Simulation summary

At the r2SCAN+rVV10 level, Ba2I3Br (C2/m) shows a volume of 46.8 Å³/atom.
According to r2SCAN+rVV10, CsSnSe3 (P-1, no. 2) has an elastic constant (C11) of 63.5 GPa, an elastic constant (C12) of 8.6 GPa, an elastic constant (C13) of 25.7 GPa, an elastic constant (C22) of 15.8 GPa, an elastic constant (C23) of 11.9 GPa and an elastic constant (C33) of 38.8 GPa.
At the r²SCAN level, Ni4Zn8In (I4/mmm) shows a volume of 13.6 Å³/atom.
At the r²SCAN level, Nb2VIn (P4/mmm) shows a states at the Fermi level of 0.54 per eV per atom.